{"formula": "Ni2GeSi", "sg": "P21/m", "case": "Sn at infinite dilution", "xc": "r2SCAN", "remark": "it replaces Ge", "heat of solution at saturation [eV]": 0.60, "change of volume [Å³ per solute atom]": 6.6}
{"formula": "Sr2Cu2O5", "sg": "Pbam", "case": "Hf at infinite dilution", "xc": "r2SCAN", "remark": "it replaces Sr", "heat of solution at saturation [eV]": 0.65, "change of volume [Å³ per solute atom]": -4.8}